Simulation summary

Pt5Ge2 [C2/c] by r2SCAN → states at the Fermi level per eV per atom of its element (Pt 5d) 0.35, states at the Fermi level per eV per atom of its element (Ge 4s) 0.071, states at the Fermi level per eV per atom of its element (Ge 4p) 0.22
Ca2ZrPd9 [P4/mmm] by r2SCAN → formation energy -0.65 eV per atom
BaCo(CO3)F2 [P6_3] by HSE06 → calculated band gap 5.05 eV
Sr2Pd6GeSb [C2/m] by r2SCAN → plasma frequency 3.03 eV, rms Fermi velocity 4.40 ×10⁵ m/s, resistivity times mean free path 25.2 ×10⁻¹⁶ Ω m², lowest plasma frequency 2.45 eV, highest plasma frequency 3.35 eV, resistivity times mean free path along best axis 20.1 ×10⁻¹⁶ Ω m²
hexagonal RbNiF3 [P63/mmc] by r2SCAN+U → electron density of states mass 6.7 m_e, effective density of conduction states at 300 K 4.4e+20 per cm³, distance to the next conduction band of its spin 0.00 eV, distance to the conduction bottom of the other spin 0.06 eV, hole mass 31 m_e, hole density of states mass 16 m_e
Zn2FeRh3O8 [R-3m] by HSE06 → calculated least direct gap 2.77 eV
Ni2IrZn4 [I4/mmm] by r2SCAN → colour CIELAB (L*) 82, colour CIELAB (a*) -3, colour CIELAB (b*) 8, colour CIELAB (C*) 9
Ba2Mg6PdZn [Fm-3m] by r2SCAN → absorption of a small sphere in water (400 to 700 nm) 17 μm²/μm³, absorption of a small sphere in water (700 to 1350 nm) 5.6 μm²/μm³